Calculated properties

We ran DFT-LDA on Tl2MnSiTe4 in No. 121 and found that its maximum site-projected spin moment is 4.326 μ_B.

We ran HSE on Rb3TaSeTe3 in No. 36 (Cm ordered phase, 40% dissimilar pairs) and found that its formation energy is -1.00 eV/atom.

When La3Au2 intermetallic in No. 127 is calculated with WC, the density of states within about 0.2 eV of the Fermi energy is 1.171 states/eV per atom.

We ran r²SCAN on V5Pd in C2/m (-0.75% biaxial strain in the (001) plane) and found that its average volume per atom is 13.3 Å^3/atom.

When the potassium praseodymium sulfide KPrS2 in No. 166 (+0.8% biaxial strain parallel to (0001)) is calculated with GGA-PBEsol (remark: doubtful: the cells may be in different spin or electronic states, so their differences needn't come from the stated change), the density of states within about 0.2 eV of the Fermi energy is 1.576 states/eV per atom, the mean Fermi speed is 0.472 10⁵ m/s, the energy difference ΔE with respect to the unstrained lattice is -10.09 meV atom⁻¹ and the ⟨σ_∥⟩ (tension positive) is 0.295 GPa.

When Hf2TiSe3Te3 in P3m1 is calculated with DFT-LDA (remark: doubtful), the reflectance at 589 nm is 43.18 % and the optical constant k at λ = 589 nm is 2.238.

We ran DFT-LDA on AgZnBi intermetallic in No. 12 (+2.4% (010) biaxial strain, out-of-plane dimension fixed) and found that its density of states within about 0.2 eV of the Fermi energy is 0.273 states/eV per atom.

When the molybdenum tin selenide MoSn3Se8 in No. 156 is calculated with rev-vdW-DF2, the average volume per atom is 25.0 Å^3/atom.

When the barium strontium iron oxide Ba2SrFeO6 in No. 225 is calculated with revTPSS, the density of states within about 0.2 eV of the Fermi energy is 0.445 states/eV per atom, the spin polarization around the Fermi energy is -99.67 % and the maximum site-projected spin moment is 2.330 μ_B.

When Ni3In intermetallic in No. 194 is calculated with GGA-PBEsol, the density of states within about 0.2 eV of the Fermi energy is 1.133 states/eV per atom, the spin polarization around the Fermi energy is -37.11 % and the maximum site-projected spin moment is 0.167 μ_B.

When LaCoSiP in P4/nmm is calculated with r²SCAN, the total magnetic moment per atom is 0.13 μ_B/atom.

We ran GLLB-SC on Zn2SnGeN4 in No. 31 (+2.25% biaxial strain parallel to (010)) and found that its electron effective mass is 0.13 m_0.

When YAlCO in No. 166 (-0.8% [11-20] uniaxial strain) is calculated with r²SCAN, the average volume per atom is 13.3 Å^3/atom.

We ran GGA-PBEsol on the potassium zirconium tantalum oxide K2ZrTaO6 in No. 225 and found that its density of states within about 0.2 eV of the Fermi energy is 0.515 states/eV per atom, its isotropic shear modulus μ (Hill approximation) is 93.98 GPa, its E_VRH is 237.3 GPa, its elastic modulus C11 is 368.1 GPa, its elastic modulus C12 is 66.02 GPa and its elastic modulus C44 is 67.74 GPa.

We ran vdW-DF-cx on MgGeSe2 in P4/mmm and found that its isotropic shear modulus μ (Hill approximation) is 43.59 GPa, its E_VRH is 107.0 GPa, its elastic modulus C11 is 123.5 GPa, its elastic modulus C12 is 56.90 GPa, its elastic modulus C13 is 17.77 GPa and its elastic modulus C33 is 157.2 GPa.

We ran GGA-PBEsol on VWMoMn intermetallic in No. 131 (-0.5% [001] uniaxial strain) and found that its average volume per atom is 13.6 Å^3/atom.

When Cs3RbSe2 in P-4m2 is calculated with SCAN+rVV10, the calculated minimum direct band gap is 2.025 eV.

We ran GGA-PBEsol on RbKPb2Bi2 intermetallic in No. 156 (remark: without LO-TO splitting) and found that its highest-frequency Γ mode without LO–TO splitting is 122 cm^-1.

We ran HSE on the rubidium sodium cobalt hydride Rb2NaCoH6 in No. 164 and found that its calculated minimum direct band gap is 4.203 eV.

When ZrTa2W8 intermetallic in No. 12 is calculated with GGA-PBEsol, the B_0 is 270 GPa.

We ran BEEF-vdW on the gold silver antimonide Au2Ag6Sb in No. 71 and found that its formation energy is 0.00 eV/atom.

When the lithium ytterbium silver antimonide LiYbAg2Sb2 in No. 164 is calculated with r²SCAN, the calculated E_gap is 0.00 eV.

We ran GGA-PBEsol on ScPt2Zn intermetallic in No. 123 and found that its elastic modulus C33 is 336.4 GPa, its elastic modulus C44 is 64.51 GPa and its ν_H is 0.364.

We ran HSE on AlAsSSe3 in No. 1 (+0.8% [010] uniaxial strain) and found that its calculated minimum direct band gap is 2.146 eV, its energy difference ΔE with respect to the unstrained lattice is 0.110 meV atom⁻¹ and its tension-positive uniaxial stress is 0.164 GPa.

We ran GGA-PBEsol on Zn4Be3Se3Te4 in No. 160 and found that its electron effective mass is 0.14 m_0.

We ran DFT-LDA on the tantalum aluminum germanide Ta4AlGe in No. 97 and found that its formation energy is -0.27 eV/atom.

We ran B1WC on SiSe2 in No. 164 and found that its calculated E_gap is 1.19 eV. When SiSe2 (phase not stated) is measured, the band gap is 2.4 eV.

When CrCo3S6 in R-3 is calculated with HSE, the maximum site-projected spin moment is 2.790 μ_B.

When FeCu7 intermetallic in No. 225 is calculated with GGA-PBEsol, the density of states within about 0.2 eV of the Fermi energy is 0.895 states/eV per atom, the spin polarization around the Fermi energy is -69.56 % and the maximum site-projected spin moment is 2.410 μ_B.

We ran SOGGA11 on VO2 in Pa-3 and found that its density of states within about 0.4 eV of the Fermi energy is 0.711 states/eV per atom, its spin polarization around the Fermi energy is 93.94 % and its maximum site-projected spin moment is 1.066 μ_B.

When CdGa2SiO6 in No. 146 is calculated with HSE, the calculated minimum direct band gap is 4.037 eV.

When Nb6Ni7 intermetallic in No. 166 is calculated with vdW-DF2, the density of states within about 0.4 eV of the Fermi energy is 1.144 states/eV per atom.